DFT results

Compound & Space group & Functional & Energy relative to the P63mc phase [meV atom⁻¹] \\
\hline
SiC (carborundum) & #187 & PET-OMat-S (machine-learned potential) & 1317 \\